| crystal | space group | system | theory | remark | electron affinity χ [eV] |
|---|---|---|---|---|---|
| InGaSe2 | Cm, no. 8 | two-dimensional (2D) nanosheet, 2-layer | PBE+D3(BJ) | doubtful | 4.26 |